Computed values

Cs2 Na1 Sb1 Se4 in No. 121 was studied in vdW-DF3-opt1, where its bulk modulus K equals 17 GPa. chalcopyrite zinc silicon nitride was studied in LDA, where its bulk modulus K equals 227 GPa. TiRu5 in Cmmm was studied in r²SCAN, where its minimum optical phonon frequency ω_min at the Γ point (imaginary modes negative) equals 104.6 cm⁻¹. Cs1 S1 in No. 187 was studied in GGA-PBEsol, where its minimum optical phonon frequency ω_min at the Γ point (imaginary modes negative) equals 54.41 cm⁻¹, its directionally averaged lattice thermal conductivity κ_L at 300 K equals 0.470 W/m·K, its lattice thermal conductivity κ_⊥ (normal to c) at 300 K equals 0.539 W/m·K, its κ_ph ∥ c at 300 K equals 0.334 W/m·K and its direction-averaged lattice contribution to the thermal conductivity at 300 K with every element isotopically pure equals 0.470 W/m·K. InGaAl3As5 in Imm2 (on the lattice of InGaAl3P5) was studied in DD-r²SCANH, where its theoretical smallest valence-to-conduction band gap at the same k-point equals 2.136 eV. Br6 Ir1 Li1 Rb2 in No. 164 was studied in r²SCAN+SOC, where its m_e* equals 1.05 m_e. thortveitite-type indium germanate in No. 12 was studied in r²SCAN, where its relative permittivity ε_r (electronic contribution, averaged over directions) equals 3.583 and its static refractive index n(0) averaged over directions equals 1.893. Within vdW-DF3-opt1, Pt7 Te1 in No. 225 is found to have a bulk modulus K of 235 GPa. Ba2 H2 Se1 in No. 164 (on the lattice of Sr2SeH2) was studied in r²SCAN, where its theoretical smallest valence-to-conduction band gap at the same k-point equals 2.135 eV. Cs1 Na2 Sb1 in No. 160 was studied in LDA (remark: doubtful: the gap is so narrow that the bands may be crossed or inverted), where its theoretical energy band gap equals 0.11 eV. Al5 As1 Sb4 in No. 82 (at 1.5 GPa) was studied in evGW0@PBEsol, where its theoretical energy band gap equals 1.65 eV. Al4 Br1 Cl1 I2 Te4 in No. 1 was studied in rVV10, where its formation energy equals -0.80 eV atom⁻¹. TaNb2N5 in Cmc21 was studied in PET-OMat-S (machine-learned potential), where its bulk modulus K equals 214 GPa. SrCaAuBi in F-43m was studied in r²SCAN, where its formation energy equals -0.95 eV atom⁻¹. Au4CuAl in Cmmm was studied in GGA-PBEsol, where its volume equals 15.6 Å3/atom. Within PET-OMat-S (machine-learned potential), ReFeNi in P3m1 (remark: not the ground state) is found to have a minimum optical phonon frequency ω_min at the Γ point (imaginary modes negative) of 92.50 cm⁻¹.